Computed values

[HISS+SOC] CaHSbZn(11-20) surface [R-3m], 8.6 Å slab: calculated minimum direct band gap = 1.966 eV
[PET-OMat-S (machine-learned potential)] Co2SiGe [Cm]: mixing energy relative to CoGe and CoSi in the C2/m structure = 18.61 meV/atom
[TASK] CsHSe, thin (100)-oriented layer, approximately 10 Å thick, indexed in the unit cell of the ordered structure: ionization energy = 4.2 eV
[DFT-PBEsol] AlCaF6(001) surface [Fm-3m], 4.0 Å slab: work function Φ = 8.9 eV
[TM] In3La3RhSi2 [P31m], substitutional Pb on the In site (Pb_In), 1 in every 9 substituted: density of states within about 0.4 eV of the Fermi energy = 0.467 states/eV per atom
[DFT (r2SCAN)] AsLa4Te3 [R-3m], neutral Te vacancy (V_Te) (site 2 of 2), 32-site supercell: average nearest-neighbor outward relaxation at the defect site = -0.025 Å, largest displacement magnitude among host-lattice atoms = 0.085 Å
[DFT (r2SCAN)] MgSc2Sn [P4/mmm], neutral B interstitial defect (B_i), 32-site supercell: density of states within about 0.4 eV of the Fermi energy = 0.815 states/eV per atom
[DFT-PBEsol] Ir4Ta3W [Pmmm], substitutional Ag on the Ir site (Ag_Ir) (next to 4 Ir and 8 Ta), 1 in every 16 substituted: ΔE_sub = 1.8 eV
[DFT (r2SCAN)] GaPd14V [P4/mmm], neutral Pd vacancy (Vac_Pd) (site 3 of 5), 32-site supercell: density of states within about 0.4 eV of the Fermi energy = 1.106 states/eV per atom, spin polarization near the Fermi level = 21.90 %, net magnetic moment of the simulation cell (spin only) = 1.575 μB, max. atomic spin moment ms = 1.740 μB
[DFT-PBEsol] CoFeGaRh [F-43m], substitutional Sn on the Ga site (Sn_Ga), 1 in every 8 substituted (remark: doubtful: the average over energy may be far from the value at the Fermi level itself, and can even change the other way): density of states within about 0.4 eV of the Fermi energy = 0.909 states/eV per atom, spin polarization near the Fermi level = -57.11 %
[DFT (r2SCAN)] CrHfMn3Zr [R3m] (remark: doubtful): magnetization M = 0.5 μB/atom
[DFT (r2SCAN)] stannite CdCu2SiTe4 [I-42m], substitutional Se on the Te site (Se_Te), 1 in every 16 substituted: ΔE_sub = -0.4 eV
[PBEsol+D3] Cs3PS3 [R3m], neutral Cs vacancy (V_Cs), 28-site supercell: net magnetic moment of the simulation cell (spin only) = 1 μB, max. atomic spin moment ms = 0.171 μB
[hybrid DFT (HSE06)] Mg5Sb [Cmmm]: density of states within about 0.2 eV of the Fermi energy = 0.352 states/eV per atom
[r2SCAN+rVV10] CaLa2CoBi [P4/mmm], neutral Ca-on-La antisite, 30-atom cell: density of states within about 0.4 eV of the Fermi energy = 0.549 states/eV per atom
[DFT (LDA)] zirconium tungstate (ZrW2O8) [P-3m1], two-dimensional crystal, layer count 2: electron affinity χ = 5.9 eV
[r2SCAN+rVV10] CoHf5Zn4(110) surface [P4/mmm], 6.8 Å slab: work function Φ = 4.4 eV
[DFT-PBEsol] Ba2BrF2I [P4mm], neutral H interstitial defect (H_i), 24-site supercell: calculated highest occupied to lowest unoccupied eigenvalue gap = 1.103 eV
[DFT (LDA)] Ag8Ni [I4/mmm] (remark: doubtful: it includes the strain energy of another functional's geometry): formation enthalpy = 0.1 eV per atom
[DFT-PBEsol] elemental iron (Fe), thin (0001)-oriented layer, thickness ≈ 8 Å, Ni substituted for the outermost Fe: work function Φ = 5.0 eV
[TM] GaPt3Si4Sr2 [P-4m2], neutral Ga-on-Si antisite defect (Ga_Si) (site 3 of 3), supercell size: 30 atoms, reference: pure elements (remark: doubtful: it includes the strain energy of another functional's geometry): formation energy E_f = 0.0 eV
[hybrid DFT (HSE06)] InSnZr(001) surface [Cmcm], 10.4 Å slab (remark: doubtful): density of states within about 0.2 eV of the Fermi energy = 0.344 states/eV per atom
[DFT-PBEsol] Fe5Rh [C2/m], (100) surface, 4.3 Å film: magnetization M = 2.6 μB/atom
[hybrid DFT (HSE06)] F6MnNi(11-20) surface [R-3], 12.4 Å slab: ionization energy = 9.1 eV